At the r2SCAN level, MnRuBi<sub>4</sub> (space group P2/m, #10) shows a ΔE<sub>f</sub> of 0.1 eV per atom.